bare θ-TaN(0001), ending in Ta, surface Ta atom (bonded to 3 N, and to Si and Cl of the adsorbate; level with the adsorbate-free surface's top heavy atom) beside reacted SiMe3Cl (split into C2H6Si (on Ta), CH3 (on Ta) and Cl (on Ta)), coverage 1.12 per nm² by r2SCAN+rVV10 (remark: the surface is metastable, as it has a lower form; other products may be lower) => smallest bond length d(Ta–N) 2.23 angstrom, maximum bond distance r_max(Ta–N) 2.26 angstrom, surface–adsorbate Ta–Si bond length 2.62 angstrom, surface–adsorbate Ta–Cl bond length 2.65 angstrom
dimerized Si(100) (2×1) with a monolayer of F, one on each dimer atom, Ta atom (in C8H24N4Ta; bonded to 4 N, and to F of the surface) of reacted Ta(NMe2)5 (split into C8H24FN4Ta (with F from the slab, with no bond to the surface) and C2H6N (on Si)), adsorbate coverage of 0.85 per nm² by r2SCAN+rVV10 (remark: other products may be lower) => smallest bond length d(Ta–N) 1.97 angstrom, maximum bond distance r_max(Ta–N) 2.04 angstrom, bond length between adsorbate Ta and surface F 1.95 angstrom, height h above the top non-H atom of the adsorbate-free slab 2.7 angstrom